Simulation summary

| Formula | System | Theory | Remark | Computed Be p in-gap level position (majority spin, mean) relative to the valence band maximum [eV] | Computed minimum energy of the majority-spin Be p impurity band in the band gap, measured from the valence-band edge [eV] | Computed upper edge of the majority-spin Be p in-gap level relative to the VBM [eV] | Fractional occupation of the in-gap Be p level in the majority spin channel [%] | Share on Be of the majority-spin Be p level in the gap [%] |
|---|---|---|---|---|---|---|---|---|
| heavily beryllium-doped 3C-SiC (F-43m, doping concentration 1.5×10²¹ cm⁻³, 3.12% C-site substitution) | neutral dopant in a -42m configuration, repeated periodically, cell clamped at the dopant-free r2SCAN lattice, SO coupling ignored | LAK on r2SCAN geometries | not checked against measurements; another form is close in energy, and other methods may prefer it; the valence band edge is ill-defined | 0.42 | 0.22 | 0.70 | 100 | 26 |